With PBEsol+D3, we obtain for Ba2TlSbO6 (Fm-3m) (-1.5% biaxial strain in the (001) plane) a theoretical VBM–CBM gap of 0.00 eV.